Computed values

1. Ta2Au2Ge (I4/mmm, #139): r2SCAN meta-GGA volume 19 Å³/atom